First-principles data

product complex for the gas-phase ligand-exchange reaction InCl3 + SiH2I2 → InCl2I + SiH2ClI, multiplicity: singlet; ωB97X-D3(BJ); Si-Cl distance (bond that the reaction forms): 2.02 Å; Si-Cl Mayer bond order (bond that the reaction forms): 1.24
the transition state of the gas-phase protolysis SiHCl2F + HF → SiHClF2 + HCl, singlet path; ωB97X-D3(BJ); Si-Cl distance (breaking bond): 2.34 Å; Si-Cl Mayer bond order (breaking bond): 0.74; H-F distance (breaking bond): 1.05 Å; H-F Mayer bond order (breaking bond): 0.61; Si-F distance (forming bond): 1.89 Å; Si-F Mayer bond order (forming bond): 0.57
the gas-phase addition WO2Cl2 + SiCl(CH3)3 → WO(Si(CH3)3(O))Cl3; ωB97X-D3(BJ); Si-Cl distance (broken bond, in the product): 4.91 Å; Si-Cl Mayer bond order (broken bond, in the product): 0.00; W-Cl distance (new bond in the product): 2.30 Å; W-Cl Mayer bond order (new bond in the product): 1.09; Si-O distance (new bond in the product): 1.70 Å; Si-O Mayer bond order (new bond in the product): 0.88
the reactant complex of the gas-phase oxidative addition Pt(CH3)2(CO) + SiH2Cl2 → Pt(SiH2Cl)(CH3)2Cl(CO), singlet; ωB97X-D3(BJ); Si-Cl distance (bond that the reaction breaks): 2.05 Å; Si-Cl Mayer bond order (bond that the reaction breaks): 1.17; Pt-Si distance (bond that the reaction forms): 2.31 Å; Pt-Si Mayer bond order (bond that the reaction forms): 0.76; Pt-Cl distance (bond that the reaction forms): 3.33 Å; Pt-Cl Mayer bond order (bond that the reaction forms): 0.04
vapor-phase GeH2 insertion into a bond of SiCl4 producing GeH2ClSiCl3; ωB97X-D3(BJ); Si-Cl distance (reacting bond in the first reactant): 2.02 Å; Si-Cl Mayer bond order (reacting bond in the first reactant): 1.25; Hirshfeld charge on the Si in the first reactant: 0.34 e
the transition state of the gas-phase addition Mo((CH3)3CN)2Cl2 + SiH2Cl2 → Mo(SiH2ClNC(CH3)3)((CH3)3CN)Cl3, singlet path; ωB97X-D3(BJ); Si-Cl distance (breaking bond): 2.29 Å; Si-Cl Mayer bond order (breaking bond): 0.78; Mo-Cl distance (forming bond): 3.42 Å; Mo-Cl Mayer bond order (forming bond): 0.20; Si-N distance (forming bond): 1.84 Å; Si-N Mayer bond order (forming bond): 0.76
transition state in the aqueous cleavage of the Si-Cl bond of Si(SiH3)3-Cl (a cluster model of silicon after a halogen's etch) by acid hydrolysis with H3O⁺, no further explicit waters, etchant at 1 mol/L, direct path with no adduct; at this point: Si-O forms, Si-Cl breaks and H transfer; B3LYP-D4/C-PCM; Si-Cl distance (bond to the leaving group): 2.992 Å; magnitude of the imaginary frequency: 416 cm-1; Si-O distance (forming bond): 2.710 Å; angle between the forming bond and the bond to the leaving group: 57 degrees